{"compound": "gaseous Ir(CO)(PF3)", "system": "name: carbonyl(trifluorophosphine)iridium", "method": "binary-encounter-Bethe (BEB) theory on Hartree-Fock orbitals with an ωB97M-V threshold", "remark": "not checked against measurements; Hartree-Fock's electronic state may differ from DFT's", "total EI cross section (70 eV) [Å²]": 13.1, "total EI cross section (100 eV) [Å²]": 13.4, "total EI cross section (200 eV) [Å²]": 11.5, "total EI cross section (500 eV) [Å²]": 7.27, "total EI cross section (1000 eV) [Å²]": 4.55}